monoclinic TaHfTe4 in P2/m, #10, free-standing 2D crystal, 1 layer / LDA (remark: doubtful: it includes the strain energy of another functional's geometry) / formation energy from the elements: -0.5 eV/atom